DFT results

## PdTe5 [P-3m1]
r²SCAN results
V/N: 29 Å³ per atom